Computed values

Formula  Space group  System  experiment  Theory  Remark  Result
Rh-Bi compound RhBi4  P4/nbm, No. 125  (110) surface, 13.3 Å film  -  HSE06  doubtful  DOS near EF (about ±0.2 eV) 0.394 states/eV per atom
strontium vanadium oxide SrV3O8  C2/m, No. 12  (100) surface, 4.3 Å film  -  SevenNet-l3i5 (machine-learned potential)  -  surface energy per unit area 1.24 J/m²
titanium platinum gallium antimonide Ti2Pt2GaSb  I-42d, No. 122  -  -  r²SCAN  -  enthalpy of formation -0.96 eV per atom
HfO2  Pca21  Sc substituting for Hf, 1 in 8  undoped HfO2 (amorphous): band gap 5.7 eV (electron energy loss spectroscopy)  DD-r2SCANH  -  theoretical widest band gap in the vicinity of the Fermi level 4.705 eV; theoretical electronic gap between occupied and empty levels 1.820 eV; cell spin magnetic moment 1 μ_B; largest local magnetic moment (spin contribution) 0.736 μ_B
sodium hexafluoroaluminate  P21/c, No. 14  lead at the aluminum position, 1 in 4  -  HSE06  doubtful: two programs disagree under PBEsol  energy of substitution 8.17 eV
PtBr2I2  C2/m, No. 12  selenium at the bromine position, 1 in 10  -  LDA  doubtful: it includes the strain energy of another functional's geometry  energy of substitution 1.79 eV
SrCuMnTe3  P21/m  (010) surface, 4.1 Å film  -  PBEsol  -  vacuum work function 4.76 eV
Pt-Zn-Ag compound PtZn4Ag4  Cm, No. 8  -  -  vdW-DF3-opt2  doubtful: it includes the strain energy of another functional's geometry  enthalpy of formation -0.12 eV per atom
Nb5V  C2/m  (010) surface, 6.8 Å film  -  HSE06  -  theoretical energy band gap 0.00 eV
YCo2AlC  Cmcm  (100) surface, 5.7 Å film  -  LDA  -  DOS near EF (about ±0.2 eV) 0.785 states/eV per atom
indium aluminum sulfide InAlS3  C2/m, No. 12  -  -  mBEEF  -  theoretical widest band gap in the vicinity of the Fermi level 2.043 eV; theoretical electronic gap between occupied and empty levels 2.043 eV
Pd-Ag-Zn compound Pd2AgZn  P4/mmm, No. 123  neutral silver on the palladium site, 32-atom cell  -  MS-B86bl  -  DOS near EF (about ±0.4 eV) 0.253 states/eV per atom
Cd2Zn4S5Se  Pm  Hg substituting for Cd (next to 4 S), 1 in 4  -  HSE06  -  theoretical widest band gap in the vicinity of the Fermi level 2.338 eV; theoretical electronic gap between occupied and empty levels 2.338 eV
BeCN2 (100)  I-4m2, No. 119  14.8 Å film  -  HSE06  -  surface energy per unit area 0.41 J/m²
Zr-Co-Ga compound Zr2CoGa  P21/m, No. 11  (010) surface, 11.3 Å film  -  r²SCAN  -  DOS near EF (about ±0.2 eV) 0.824 states/eV per atom
iron cobalt germanide Fe2CoGe  F-43m, No. 216  -  -  SOGGA  -  DOS near EF (about ±0.4 eV) 0.665 states/eV per atom; spin polarisation near the Fermi level -4.60 %; largest local magnetic moment (spin contribution) 2.661 μ_B